Relaxed structures from a DFT study of (allyl)(cyclopentadienyl)palladium adsorbed on bare Cu(111)

They can include metastable forms and reference structures, such as a clean host or a free molecule. Learned potentials proposed many of the starting structures, and made any amorphous part.

A slab (C8Cu64H10Pd), relaxed in r2SCAN+rVV10 with the first 32 atoms held:
83
Lattice="10.07 0 0 -5.035 8.7209 0 0 0 27" pbc="T T F"
Cu 0 1.454 5
Cu 2.518 1.454 5
Cu 5.035 1.454 5
Cu 7.553 1.454 5
Cu -1.259 3.634 5
Cu 1.259 3.634 5
Cu 3.776 3.634 5
Cu 6.294 3.634 5
Cu -2.518 5.814 5
Cu 0 5.814 5
Cu 2.518 5.814 5
Cu 5.035 5.814 5
Cu -3.776 7.994 5
Cu -1.259 7.994 5
Cu 1.259 7.994 5
Cu 3.776 7.994 5
Cu 1.259 0.727 7.056
Cu 3.776 0.727 7.056
Cu 6.294 0.727 7.056
Cu 8.811 0.727 7.056
Cu 0 2.907 7.056
Cu 2.518 2.907 7.056
Cu 5.035 2.907 7.056
Cu 7.553 2.907 7.056
Cu -1.259 5.087 7.056
Cu 1.259 5.087 7.056
Cu 3.776 5.087 7.056
Cu 6.294 5.087 7.056
Cu -2.518 7.267 7.056
Cu 0 7.267 7.056
Cu 2.518 7.267 7.056
Cu 5.035 7.267 7.056
Cu 4.996 0.038 9.046
Cu 2.452 0.007 9.1
Cu 7.55 0.013 9.097
Cu 1.201 2.183 9.104
Cu 3.733 2.197 9.086
Cu 6.27 2.196 9.087
Cu 8.794 2.201 9.124
Cu -0.025 4.396 9.105
Cu 2.496 4.368 9.061
Cu 5.007 4.391 9.086
Cu 7.526 4.383 9.085
Cu 1.205 6.55 9.123
Cu -3.782 6.571 9.14
Cu -1.272 6.556 9.112
Cu 3.752 6.579 9.1
Cu 10.023 0.007 9.21
Cu 2.502 5.756 11.05
Cu 1.154 8.106 11.026
Cu 2.487 1.492 11.098
Cu 4.985 1.513 11.12
Cu 7.494 1.511 11.111
Cu 3.756 3.645 11.12
Cu -1.273 3.688 11.114
Cu 1.254 3.656 11.075
Cu 6.258 3.66 11.104
Cu 5.015 5.809 11.108
Cu -1.287 8.065 11.057
Cu -0.052 1.517 11.233
Cu -2.49 5.823 11.166
Cu -3.788 7.988 11.246
Cu -0.019 5.862 11.325
Cu 3.632 7.957 11.298
C -1.103 5.381 13.079
Pd 1.819 6.944 13.098
H -2.167 5.604 13.253
C 9.208 0.85 13.4
C 0.504 1.197 13.382
H -0.932 4.348 13.399
C 5.408 7.613 13.375
C 4.053 8.13 13.387
C -3.761 8.698 13.377
H 8.385 1.528 13.59
H 0.912 2.179 13.584
H 5.658 6.58 13.584
H -2.7 8.644 13.581
C -0.274 6.342 13.839
H -0.694 7.346 13.897
H 3.319 7.641 14.076
C 0.75 6.029 14.732
H 1.053 4.994 14.865
H 0.971 6.702 15.554

A slab (C8Cu64H10Pd), relaxed in r2SCAN+rVV10 with the first 32 atoms held:
83
Lattice="10.07 0 0 -5.035 8.7209 0 0 0 27" pbc="T T F"
Cu 0 1.454 5
Cu 2.518 1.454 5
Cu 5.035 1.454 5
Cu 7.553 1.454 5
Cu -1.259 3.634 5
Cu 1.259 3.634 5
Cu 3.776 3.634 5
Cu 6.294 3.634 5
Cu -2.518 5.814 5
Cu 0 5.814 5
Cu 2.518 5.814 5
Cu 5.035 5.814 5
Cu -3.776 7.994 5
Cu -1.259 7.994 5
Cu 1.259 7.994 5
Cu 3.776 7.994 5
Cu 1.259 0.727 7.056
Cu 3.776 0.727 7.056
Cu 6.294 0.727 7.056
Cu 8.811 0.727 7.056
Cu 0 2.907 7.056
Cu 2.518 2.907 7.056
Cu 5.035 2.907 7.056
Cu 7.553 2.907 7.056
Cu -1.259 5.087 7.056
Cu 1.259 5.087 7.056
Cu 3.776 5.087 7.056
Cu 6.294 5.087 7.056
Cu -2.518 7.267 7.056
Cu 0 7.267 7.056
Cu 2.518 7.267 7.056
Cu 5.035 7.267 7.056
Cu 2.467 0.026 9.082
Cu 5.037 0.034 9.139
Cu 7.501 0.012 9.111
Cu 10.049 0.013 9.092
Cu 1.228 2.203 9.082
Cu 3.767 2.187 9.119
Cu 6.256 2.193 9.098
Cu 8.758 2.193 9.104
Cu -2.541 4.403 9.109
Cu -0.019 4.372 9.068
Cu 2.484 4.379 9.086
Cu 5.004 4.399 9.097
Cu 3.764 6.549 9.097
Cu -3.786 6.56 9.122
Cu -1.296 6.559 9.105
Cu 1.234 6.593 9.115
Cu -1.331 8.097 11.03
Cu -0.037 1.478 11.101
Cu 2.454 1.495 11.119
Cu 7.498 1.465 11.14
Cu 1.23 3.639 11.12
Cu -1.286 3.658 11.104
Cu 3.731 3.675 11.106
Cu 6.264 3.671 11.051
Cu 0.003 5.779 11.066
Cu 2.494 5.819 11.106
Cu 3.728 8.012 11.055
Cu 4.976 1.518 11.248
Cu 5.029 5.845 11.198
Cu -3.834 8.015 11.19
Cu -2.525 5.874 11.271
Cu 1.199 7.971 11.39
C 6.037 6.538 12.996
H 7.686 1.477 13.085
Pd -0.829 6.898 13.1
C 6.727 0.941 13.166
H 5.104 5.987 13.229
H -4.168 7.567 13.355
H 5.306 2.652 13.513
C 5.511 1.592 13.598
H 7.262 4.812 13.554
C -2.89 5.892 13.676
H 2.505 7.66 13.723
C 1.648 8.318 13.657
C 4.771 0.682 14.348
C 0.446 8.164 14.414
C -2.164 6.465 14.722
H 3.824 0.89 14.826
H -2.467 7.428 15.123
H 0.338 7.434 15.207
H -1.606 5.819 15.391

The free adsorbate (C8H10Pd), relaxed in r2SCAN+rVV10:
19
C8H10Pd
Pd -0.199 -0.18 0.002
C 1.03 1.846 0.512
C 1.139 1.615 -0.862
C 1.76 0.327 -1.05
C 2.086 -0.203 0.22
C 1.55 0.692 1.189
H 0.584 2.706 0.986
H 0.806 2.27 -1.652
H 2.009 -0.113 -2.004
H 2.596 -1.131 0.419
H 1.616 0.572 2.26
C -1.693 -1.089 1.209
C -2.212 -0.634 -0.029
C -1.632 -1.193 -1.195
H -1.394 -2.126 1.321
H -1.975 -0.58 2.122
H -2.874 0.223 -0.083
H -1.332 -2.236 -1.203
H -1.867 -0.766 -2.163

A slab (C8Cu64H10Pd), relaxed in rev-vdW-DF2 with the first 32 atoms held:
83
Lattice="10.204 0 0 -5.102 8.8369 0 0 0 27.3591" pbc="T T F"
Cu 0 1.473 5.066
Cu 2.551 1.473 5.066
Cu 5.102 1.473 5.066
Cu 7.653 1.473 5.066
Cu -1.276 3.682 5.066
Cu 1.276 3.682 5.066
Cu 3.826 3.682 5.066
Cu 6.378 3.682 5.066
Cu -2.551 5.891 5.066
Cu 0 5.891 5.066
Cu 2.551 5.891 5.066
Cu 5.102 5.891 5.066
Cu -3.826 8.1 5.066
Cu -1.276 8.1 5.066
Cu 1.276 8.1 5.066
Cu 3.826 8.1 5.066
Cu 1.276 0.737 7.15
Cu 3.826 0.737 7.15
Cu 6.378 0.737 7.15
Cu 8.928 0.737 7.15
Cu 0 2.946 7.15
Cu 2.551 2.946 7.15
Cu 5.102 2.946 7.15
Cu 7.653 2.946 7.15
Cu -1.276 5.155 7.15
Cu 1.276 5.155 7.15
Cu 3.826 5.155 7.15
Cu 6.378 5.155 7.15
Cu -2.551 7.364 7.15
Cu 0 7.364 7.15
Cu 2.552 7.364 7.15
Cu 5.102 7.364 7.15
Cu 2.492 0.006 9.22
Cu 5.07 0.033 9.171
Cu 7.654 0.011 9.222
Cu 1.222 2.215 9.223
Cu 3.787 2.227 9.205
Cu 6.353 2.225 9.203
Cu 8.917 2.221 9.235
Cu 2.529 4.432 9.188
Cu 5.075 4.447 9.202
Cu 7.627 4.436 9.193
Cu -0.024 4.458 9.226
Cu -1.281 6.64 9.228
Cu -3.844 6.666 9.238
Cu 3.799 6.668 9.225
Cu 10.163 0.011 9.334
Cu 1.22 6.633 9.253
Cu 2.525 1.509 11.239
Cu -1.303 3.734 11.24
Cu 1.265 3.716 11.224
Cu 2.539 5.847 11.216
Cu 5.082 5.882 11.247
Cu -1.291 8.148 11.208
Cu 1.182 8.199 11.188
Cu 5.056 1.525 11.267
Cu 7.595 1.525 11.252
Cu 3.806 3.694 11.268
Cu 6.346 3.708 11.26
Cu -2.545 5.894 11.253
Cu -0.05 1.548 11.379
Cu -3.82 8.083 11.384
Cu 3.723 8.079 11.46
Cu -0.033 5.921 11.561
Pd 1.971 7.121 13.294
C 1.432 0.065 13.534
C 0.656 1.285 13.541
C -0.776 5.526 13.46
C 5.636 7.808 13.537
C 4.276 8.326 13.548
C 9.489 0.933 13.566
H -1.864 5.644 13.578
H 2.503 0.013 13.724
H 1.063 2.275 13.741
H -0.489 4.503 13.744
H 8.662 1.611 13.773
H 5.894 6.773 13.758
C -0.031 6.561 14.196
H -0.512 7.547 14.227
H 3.529 7.825 14.223
C 1.029 6.334 15.082
H 1.38 5.314 15.263
H 1.251 7.065 15.863

A slab (C8Cu64H10Pd), relaxed in vdW-DF2 with the first 32 atoms held:
83
Lattice="10.6168 0 0 -5.3084 9.1944 0 0 0 28.4661" pbc="T T F"
Cu 0 1.533 5.271
Cu 2.655 1.533 5.271
Cu 5.308 1.533 5.271
Cu 7.963 1.533 5.271
Cu -1.327 3.831 5.271
Cu 1.327 3.831 5.271
Cu 3.981 3.831 5.271
Cu 6.636 3.831 5.271
Cu -2.655 6.13 5.271
Cu 0 6.13 5.271
Cu 2.655 6.13 5.271
Cu 5.308 6.13 5.271
Cu -3.981 8.428 5.271
Cu -1.327 8.428 5.271
Cu 1.327 8.428 5.271
Cu 3.981 8.428 5.271
Cu 1.327 0.766 7.439
Cu 3.981 0.766 7.439
Cu 6.636 0.766 7.439
Cu 9.289 0.766 7.439
Cu 0 3.065 7.439
Cu 2.655 3.065 7.439
Cu 5.308 3.065 7.439
Cu 7.963 3.065 7.439
Cu -1.327 5.363 7.439
Cu 1.327 5.363 7.439
Cu 3.981 5.363 7.439
Cu 6.636 5.363 7.439
Cu -2.655 7.662 7.439
Cu 0 7.662 7.439
Cu 2.655 7.662 7.439
Cu 5.308 7.662 7.439
Cu 5.282 0.007 9.55
Cu -0.004 0.027 9.636
Cu 2.614 0.028 9.622
Cu 7.955 0.007 9.565
Cu -1.317 2.294 9.608
Cu 1.307 2.277 9.637
Cu 3.943 2.303 9.587
Cu 6.626 2.309 9.565
Cu -0.015 4.627 9.61
Cu 2.635 4.605 9.569
Cu 5.296 4.612 9.562
Cu 7.948 4.605 9.553
Cu -1.319 6.886 9.602
Cu 1.278 6.883 9.636
Cu 3.965 6.912 9.569
Cu 6.615 6.927 9.593
Cu 7.926 1.539 11.735
Cu 5.319 1.574 11.692
Cu -1.381 3.844 11.683
Cu 6.622 3.84 11.728
Cu 1.316 3.851 11.666
Cu 4.007 3.853 11.692
Cu -2.691 6.113 11.687
Cu 2.663 6.061 11.702
Cu 5.292 6.127 11.731
Cu -1.335 8.421 11.656
Cu 3.964 8.438 11.705
Cu 1.242 8.508 11.66
Cu 2.723 1.568 11.829
Cu -3.986 8.394 11.783
Cu -0.059 1.574 11.853
Cu -0.079 6.105 12.158
Pd 2.478 7.63 13.703
C 0.362 1.498 14.244
C 1.632 2.162 14.226
C 0.619 0.091 14.347
C 2.656 1.171 14.254
H 1.79 3.227 14.307
C -0.358 5.835 14.279
C -3.29 9.083 14.343
H 3.707 1.362 14.412
H -0.588 1.974 14.442
H -0.043 4.808 14.449
H -1.433 5.954 14.389
H -2.787 8.14 14.503
H 5.174 8.524 14.491
C 0.421 6.836 14.977
H -0.056 7.804 15.115
H 2.101 5.654 15.63
C 1.672 6.649 15.572
H 2.022 7.363 16.309
